First-principles data

Crystal; Space group; Functional; Remark; E_form [eV/atom]
ZnGa2Se3S; Cm, no. 8; PET-OMat-S+D3(BJ) (machine-learned potential); -; -0.67
CaScNi2Al4; Amm2, no. 38; HSE06; doubtful: it includes the strain energy of another functional's geometry; -0.57
HfRu2Si2; I4/mmm, no. 139; SevenNet-0 (machine-learned potential); -; -0.78
BaGa2Te4; P4/nbm, no. 125; WC; -; -0.80